DFT results

Ga₅Al₂Sb₇ (space group P1), Cd substitutional on Ga (CdGa) (site 1 of 3), substituted fraction x = 1/10 / HSE06 hybrid DFT / ΔE_sub: 0.9 eV
Ba₂EuTaO₆ (space group I4/m), S substitutional on O (SO) (6-fold site), substituted fraction x = 1/18 / r2SCAN meta-GGA (remark: doubtful: the run may have ended in a false, metastable or unconverged electronic or spin state) / density of states within about 0.4 eV of the Fermi energy: 0.300 states/eV per atom / maximum atom-resolved spin moment: 6.099 μ_B
Zr₂Ti₂CrN₅ (space group I4/mmm) / DFT (PBEsol) / density of states within about 0.4 eV of the Fermi energy: 0.396 states/eV per atom / degree of spin polarisation around EF: 0.03 % / maximum atom-resolved spin moment: 2.332 μ_B
Sc4Ir2CuAgAl8 (space group Cm) / r2SCAN meta-GGA / density of states within about 0.4 eV of the Fermi energy: 0.405 states/eV per atom / energy relative to the composition-weighted average of Sc₂IrCuAl₄ and Sc₂IrAgAl₄ in their Amm2 forms: -2.376 meV/atom
KMnCl₃ (space group P4/mbm) / HSE03 (remark: not the ground state) / magnetization M: 1.0 μB per atom
HfGe (space group Fm3̄m), Si substitutional on Ge (SiGe), substituted fraction x = 1/16 / r²SCAN+SOC / density of states within about 0.4 eV of the Fermi energy: 0.209 states/eV per atom
CrRu₂ (space group C2/m), (100) surface, 13.9 Å thick layer / r2SCAN meta-GGA / density of states within about 0.2 eV of the Fermi energy: 1.045 states/eV per atom
MgLa₄N (space group P1̄), O substitutional on N (ON), substituted fraction x = 1/6 / BEEF-vdW / density of states within about 0.4 eV of the Fermi energy: 1.137 states/eV per atom
In3Bi3Te2Se4 (space group P1) / B3PW91 (remark: doubtful: it includes the strain energy of another functional's geometry) / energy relative to the composition-weighted average of InBiTe₂ and InBiSe₂ in their R3m forms: 7.187 meV/atom
CaPb2Te3 (space group Immm), (010) surface, 9.6 Å film / vdW-DF3-opt1 / E_vac − E_CBM: 3.7 eV
BaCu₂Si (space group Pmmn), (010) surface, 13.1 Å thick layer / rev-vdW-DF2 / workfunction: 3.4 eV
Mg2NbIr (space group F-43m), (110) surface, 18.0 Å film / r²SCAN+rVV10 / workfunction: 3.9 eV
Ga₅AlP₄As₂ (space group Pm), Sb substitutional on P (SbP) (site 1 of 4), substituted fraction x = 1/8 / DD-r²SCANH / calculated largest eigenvalue gap in the neighborhood of the Fermi level: 1.849 eV / calculated ε(lowest unoccupied) − ε(highest occupied): 1.849 eV
YbFeGe (space group C2/m), (010) surface, 8.2 Å film / r2SCAN meta-GGA / density of states within about 0.2 eV of the Fermi energy: 1.838 states/eV per atom / degree of spin polarisation around EF: -43.46 % / maximum atom-resolved spin moment: 2.834 μ_B
Ti₅MnIr₆ (space group P2/m) / HSE06 hybrid DFT (remark: not the ground state) / density of states within about 0.4 eV of the Fermi energy: 0.382 states/eV per atom / degree of spin polarisation around EF: -13.96 % / maximum atom-resolved spin moment: 4.200 μ_B
K₃AuSn₄ (space group Pmmn), Bi substitutional on Sn (BiSn) (site 2 of 2), substituted fraction x = 1/16 / r2SCAN meta-GGA / calculated ε(lowest unoccupied) − ε(highest occupied): 0.000 eV